{"formula": "Mn2SbBr", "sg": "R3m, #160", "xc": "rev-vdW-DF2", "enthalpy of formation [eV/atom]": 0.02}
{"formula": "In2Ga2NSb3", "sg": "R3m, #160", "xc": "PET-OMAD-S (machine-learned potential)", "lowest optical-branch frequency at the BZ center (negative for an imaginary mode) [cm-1]": -93.02}
{"formula": "LaB6", "sg": "Pm-3m", "case": "at 2 GPa", "xc": "MACE-MPA-0 (machine-learned potential)", "remark": "without LO-TO splitting", "highest-frequency Γ mode without LO–TO splitting [cm-1]": 1263, "experimental value": "LaB6 (Pm-3m) at ambient pressure: highest zone-centre phonon = 1262 cm⁻¹ (single crystal, A1g mode, highest of the Raman-active modes, Raman scattering)"}
{"formula": "Pb3Ti2SnO9", "sg": "Cm, #8", "xc": "SCAN", "remark": "doubtful: it includes the strain energy of another functional's geometry", "enthalpy of formation [eV/atom]": -2.25}
{"formula": "Cu2SeBr2", "sg": "Pmmm", "case": "at 2 GPa", "xc": "r2SCAN+D3(BJ)", "computed electronic band gap [eV]": 0.00}
{"formula": "K4NaCl5", "sg": "I4/m, #87", "xc": "r²SCAN", "computed electronic band gap [eV]": 5.78}
{"formula": "Zn4HfSnO8", "sg": "P2/m, #10", "case": "at the lattice parameters of Cd4HfSnO8", "xc": "PBE0@PBE", "computed electronic band gap [eV]": 3.56}
{"formula": "SiS2", "sg": "P63/mmc, #194", "xc": "GGA-PBEsol", "computed electronic band gap [eV]": 0.00}